Calculations on a surface Al atom (bonded to 3 O, and to C of the adsorbate; 0.2 Å above the adsorbate-free surface's top heavy atom) beside intact adsorbed CO on clean α-Al2O3(0001) (0.73 nm⁻² coverage) with r2SCAN ΔSCF on r2SCAN+rVV10 geometries (remark: its calibration, in a metal, may not carry over) yield a BE(Al 2p3/2) relative to E_vac of the surface prior to adsorption (single-line experimental calibration) of 78.80 eV.